Calculated properties

Au (space group Fm-3m), (110) surface plane, thickness t = 11.4 Å by DFT (LDA) → electronic DOS in a window of about ±0.2 eV centered on the Fermi energy 0.355 states/eV per atom